Computed values

Formula	Space group	Case	Functional	Remark	Result	experiment
RbUCuS3	#63	S-site Se (5-fold site), 1/18 substitution	DFT (LDA)	-	density of states within about 0.4 eV of the Fermi energy 1.046 states/eV per atom; spin polarisation in the vicinity of the Fermi level 95.73 %; net magnetic moment of the simulation cell (spin only) 12 μ_B; largest on-site spin moment 1.762 μ_B	-
SrCd2As2	#164	Cd-site In, 1/12 substitution	rSCAN	doubtful: it includes the strain energy of another functional's geometry	ΔE_sub 0.67 eV	-
WNi7	#187	Ni-site Mn (site 3 of 3), 1/21 substitution	DFT (r2SCAN)	doubtful: the cells may be in different spin or electronic states, so their differences needn't come from the stated change	ΔE_sub -0.03 eV	-
Ta3Nb2TiC6	P1	neutral Ta vacancy (site 2 of 3), 24-atom cell, from the pure elements	r2SCAN+SOC	doubtful: it includes the strain energy of another functional's geometry	defect formation enthalpy ΔHf 4.77 eV	-
Ga4AlAsSb4	#160	Al-site In, 1/4 substitution	DFT (r2SCAN)	-	ΔE_sub 0.25 eV	-
Sc3GeS2	P-3m1	-	PET-OMat-S (machine-learned potential)	-	bulk elastic modulus 83 GPa	-
BaCrS3	#194	(10-10) surface, 17.1 Å thin film	PBEsol+DMFT	-	largest screened d-shell local moment in the paramagnetic phase 2.080 μ_B; largest instantaneous d-shell magnetic moment 2.604 μ_B	-
La4Ga2Al	R-3m	(10-11) surface, 4.4 Å film	r2SCAN+D3(BJ)	-	density of states within about 0.2 eV of the Fermi energy 1.143 states/eV per atom	-
LaTiGe	#129	(100) surface, 6.2 Å thin film	DFT (r2SCAN)	doubtful: it includes the strain energy of another functional's geometry	surface energy γ 1.31 J/m^2	-
NpRu2Si2	#139	(100) surface, 8.2 Å thin film	DFT (LDA)	doubtful: the result may have an error that comes from the set-up or the analysis	largest on-site spin moment 3.374 μ_B	-
SrFe12O19 (SrM)	#194	neutral vacancy on the Fe sublattice (site 1 of 5), 64 atoms per supercell	BEEF-vdW	doubtful	density of states within about 0.4 eV of the Fermi energy 0.751 states/eV per atom; spin polarisation in the vicinity of the Fermi level -55.07 %; net magnetic moment of the simulation cell (spin only) 49.62 μ_B; largest on-site spin moment 3.594 μ_B	-
Al5PSb4	R3m	(11-20) surface, 8.5 Å film	DFT (LDA)	doubtful: it includes the strain energy of another functional's geometry	surface energy γ 0.70 J/m^2	-
CrAl2	I41/amd	(001) surface, 17.3 Å film	DFT (LDA)	-	magnetic moment 0.89 μ_B/atom	-
zinc-blende beryllium monosulfide	#216	-	hybrid DFT (HSE06)	-	calculated width of the largest electronic gap close to EF 4.103 eV; calculated energy gap between occupied and unoccupied states 4.103 eV	band gap = 5.5 eV
Hf4NiGe4	C2/m	(110) surface, 13.8 Å film	DFT (r2SCAN)	-	surface energy γ 2.13 J/m^2	-
CaPb2Te3	#164	neutral He interstitial, 24 atoms per supercell, pure elements as reference	optPBE-vdW	-	defect formation enthalpy ΔHf 0.74 eV	-